Calculations on gaseous Zn(OSiH3) (name: (siloxo)zinc) with CCSD(T)//ωB97X-D3(BJ) (remark: not checked against measurements; the ion is at best metastable) yield an adiabatic ionization energy of 8.69 eV. Calculations on gaseous CF3C(O)C(CF3)2 with ωB97M-V//ωB97X-D3(BJ) (remark: not checked against measurements) yield an adiabatic ionization energy (cation is a weakly bound complex of fragments) of 7.71 eV. With ωB97M-V//ωB97X-D3(BJ), we obtain for gaseous Sn(allyl)Me2 (name: (allyl)dimethyltin) (remark: not checked against measurements) an adiabatic ionization energy of 6.09 eV. Calculations on gaseous Ta(OEt) (name: ethoxotantalum) with CCSD(T)//ωB97X-D3(BJ) (remark: not checked against measurements; spin-contaminated; a ground state's spin is unsure) yield an adiabatic ionization energy of 6.56 eV. Calculations on gaseous SiHI (name: iodosilylene) with r2SCAN-D4//ωB97X-D3(BJ) yield an adiabatic ionization energy of 8.54 eV. With CCSD(T)//ωB97X-D3(BJ), we obtain for gaseous LaI2 (name: lanthanum diiodide) (remark: not checked against measurements) an adiabatic ionization energy of 5.93 eV and an EA_adiab of 1.68 eV. Calculations on gaseous TiCl(OMe)2 (name: chlorodimethoxotitanium) with CCSD(T)//ωB97X-D3(BJ) (remark: not checked against measurements) yield an adiabatic ionization energy of 7.27 eV and a vertical electron affinity (VEA) of 0.43 eV. Calculations on gaseous CH2NH2 (name: aminomethyl radical) with r2SCAN-D4//ωB97X-D3(BJ) yield an adiabatic ionization energy of 6.46 eV.